Computed values

1. lanthanum palladium manganese germanide (LaPdMnGe$_{2}$) (I-4m2, No. 119), (110) biaxial strain, ε$_{∥}$ = +2%, ε$_{⊥}$ = 0: HSE lowest optical phonon frequency at Γ (imaginary shown as negative) 74.63 cm-1